Simulation summary

r²SCAN predicts that Pd<sub>13</sub>Rh<sub>2</sub>Y<sub>5</sub> (space group P4/mmm, #123) has a bulk modulus K of 140 GPa.

r²SCAN gives Gd8OsTa7O32 (space group C2) a calculated density of 8.83 g/cm^3, a formation energy with respect to competing phases of 12 meV atom⁻¹ and an E<sub>coh</sub> per atom of 7.24 eV atom⁻¹.

r2SCAN+rVV10 gives Hf<sub>3</sub>ScP<sub>2</sub>S<sub>4</sub> (space group R-3m, #166) a bulk modulus K of 51 GPa.

BEEF-vdW predicts that Sc4Zr2Ti3Al19 (space group P4/mmm) has an E<sub>f</sub> of -0.43 eV atom⁻¹.